First-principles data

Compound & Space group & System & Method & Remark & Result \\
\hline
the reaction RuCl2(CO)3* → RuCl2(CO)2* + CO* on Ru(0001) precovered with 7.9 NH per nm² & - & 1.02 nm² cell & rev-vdW-DF2 & this method missed its lab check on clean surfaces' barriers; the barrier may be too high, as the path starts above the reactants' lowest state; the layer rearranges into a higher form than its reference, and a lower one may exist & saddle-point energy with respect to the gaseous reactant -3.03 eV; TS energy shift, covered minus clean surface, gas-referenced 1.60 eV \\
Er-doped polar orthorhombic Hf$_{0.5}$Zr$_{0.5}$O$_{2}$ (Pca2₁) with Er on 6.25% of cation sites and charge-compensating vacancies on 1.56% of O sites & - & 0% biaxially strained (001) film, disorder represented by a single Hf$_{15}$Zr$_{15}$Er$_{2}$O$_{63}$ SQS, concerted polarization flip along the tetragonal pathway & PBEsol & not checked against measurements & ferroelectric switching energy barrier 45.6 meV per formula unit; energy of the switched state relative to the initial state, with the dopant sites unchanged 13.5 meV per formula unit; half of the polarisation reversal 2P_s along the c-axis 49.5 μC/cm2 \\
amorphous In-Ga-Zn oxide (In:Ga:Zn = 3:1:1) & - & O atom (neighbours Zn at 2.12 Å (which has 4 O), In at 2.12 Å (4 O), In at 2.14 Å (4 O), In at 2.18 Å (6 O); 1.92 Å from the defect) at an O vacancy holding one H (charge +1; as H on metal; the missing O was bonded to 3 In and 1 Zn; nearest metals In at 2.1 Å, In at 2.2 Å, Zn at 2.2 Å, In at 2.4 Å and Ga at 2.9 Å) & LAK ΔSCF on r²SCAN geometries & not checked against measurements; a learned potential made the glass; without the cell's charged background, about 0.2 eV higher per unit of positive charge & O 1s core-level binding energy shift relative to the O average in the defect-free film -0.05 eV \\
SiH(NMe2)3 adsorbed on a free monolayer of WSe2 & - & not dissociated, surface concentration 0.66E14 cm-2 & rev-vdW-DF2//r²SCAN+rVV10 & not checked against measurements & binding energy to the surface (negative if bound) -0.56 eV \\
ordered Mg$_{0.25}$Zn$_{0.75}$Se & P$\bar{4}$3m & Sb incorporated on the Se sublattice, ordered alloy, chemical potentials referenced to the elemental phases & rev-vdW-DF2 with HSE06 band edges & not checked against measurements & formation energy ΔE$_{f}$ with the Fermi level at the center of the bandgap 2.81 eV; q minimizing the formation energy E$_{f}$(q) at E$_{F}$ = E$_{g}$/2 above the VBM -1 e \\
amorphous GaZnO_x (Ga/Zn = 1/5) & - & O atom (bonded to 4 Zn at 1.93 to 2.03 Å), pristine, quenched model 7 & HSE06 on r²SCAN geometries & such values missed their lab check; a learned potential made the glass & C_Q (e²qQ/h) of ¹⁷O -1.89 MHz \\
beta-silicon nitride & P6$_{3}$/m & P incorporated on the Si sublattice next to P incorporated on the Si sublattice, μ$_{tot}$(q = +1) = 1 μB, μ$_{tot}$(q = 0) = 0 μB, q = 0 in a metastable atomic configuration & HSE06 + one-dimensional multiphonon theory & one charge is never the lowest (negative U); other routes probably dominate; depends on where the coupling is taken; such values missed their lab check badly, and real capture can be far faster & electron capture cross-section σ$_{n}$ at room temperature via direct multiphonon emission, defect charge q = +1 before capture 3.5e-16 cm²; electron capture cross-section σ$_{n}$ at 150 K via direct multiphonon emission, defect charge q = +1 before capture 3.3e-16 cm²; electron capture cross-section σ$_{n}$ at 450 K via direct multiphonon emission, defect charge q = +1 before capture 5.5e-16 cm²; direct multiphonon rate coefficient for electron capture at room temperature into the defect with initial charge q = +1 4.8e-09 cm³/s; local Arrhenius activation energy of the electron-capture cross-section σ$_{n}$ at about 300 K, trap charge +1 before capture 0.02 eV \\
a single Ag adatom at an A step (with a square microfacet) of Ni(111) & - & - & transition-state theory on r²SCAN+rVV10 with RPBE's prefactor & this method missed its lab check on barriers; the prefactor is assumed, and may be tenfold off & rate constant k(25 °C) per path for descent of the step by the exchange mechanism 0.11 s⁻¹; rate constant k(100 °C) per path for descent of the step by the exchange mechanism 44 s⁻¹; rate constant k(250 °C) per path for descent of the step by the exchange mechanism 41000 s⁻¹; rate constant k(400 °C) per path for descent of the step by the exchange mechanism 1.8e+06 s⁻¹ \\
Eu-doped polar orthorhombic Hf$_{0.5}$Zr$_{0.5}$O$_{2}$ (Pca2₁) with Eu on 12.5% of cation sites and charge-compensating vacancies on 3.12% of O sites & - & no applied stress, one SQS realization with cell contents Hf$_{14}$Zr$_{14}$Eu$_{4}$O$_{62}$ & HSE06 & not checked against measurements & average high-frequency dielectric constant ε$_{∞}$ 4.43 \\
RhAl (rhodium aluminide) & Pm$\bar{3}$m & Br interstitial, energetically preferred site, Br with 2 Al and 4 Rh neighbors & r2SCAN & - & Br LVM energy (lowest of 3 modes, fixed host) 22 meV; ħω_2 of Br in the frozen host (ω$_{1}$ ≤ ω$_{2}$ ≤ ω$_{3}$) 32 meV; highest of the three localised-mode energies of bromine (frozen host) 38 meV \\
wet-etch step in which HCl in water breaks the Zn-Se bond of the ZnSe cluster model Zn(OH)(H$_{2}$O)$_{2}$-SeH & - & route starting with metal binding of the new group, in 1 M pre-associated etchant with 3 extra explicit solvent waters & ωB97M-V/SMD//B3LYP-D4 & this method missed its lab check; includes the metal's uptake of water; the metal may hold too few waters & ΔG of the reactant complex vs. separated reactants (25 °C) -63.0 kJ mol⁻¹; G(TS1) − G(separated reactants) for Zn–Cl formation at 25 °C -47.9 kJ mol⁻¹; intermediate free energy referenced to the free reactants (bond not yet broken, entering group other than water bonded to the metal, 25 °C) -80.9 kJ mol⁻¹; Gibbs energy at 25 °C of the second transition state, where the zinc–selenium bond breaks, referenced to infinitely separated reactants -24.8 kJ mol⁻¹; free energy of the product complex with respect to the isolated reactants at 25 °C -42.2 kJ mol⁻¹ \\
A-lanthana & - & H interstitial, charge -1, D3d symmetry, local vibrational mode: the 2nd highest of 3 & RPBE at r²SCAN's lattice & - & harmonic vibrational frequency (70-site supercell, single k-point) 723 cm-1 \\